{"compound": "cubic lead titanate", "method": "PBE", "G_VRH [GPa]": 91.09, "Young's modulus (Voigt–Reuss–Hill average) [GPa]": 232.7, "elastic stiffness c11 [GPa]": 283.6, "elastic stiffness c12 [GPa]": 119.0, "elastic stiffness c44 [GPa]": 97.48, "measured": "C11 234 GPa (cubic paraelectric, 783 K), C44 62 GPa (cubic paraelectric, 783 K); PbTiO3 (P4mm): Young's modulus 81 GPa (298 K)"}
{"compound": "Ga4Al2N5P", "space_group": "P3m1", "method": "PBE", "mean atomic volume [A^3/atom]": 12.6}